trigonal Na2Ga4O7 (space group P-3) / DFT (r2SCAN) / average volume per atom 11.5 Å^3/atom
monoclinic Li6OF4 (space group C2/m) / DFT (r2SCAN) / average volume per atom 8.6 Å^3/atom